Computed values

| Crystal | Space group | System | Functional | Remark | Formation energy [eV] |
|---|---|---|---|---|---|
| Sc6Sn2O | Fm-3m | neutral Sn vacancy, 36-atom cell, from the pure elements | HSE06 | doubtful: it includes the strain energy of another functional's geometry | 3.82 |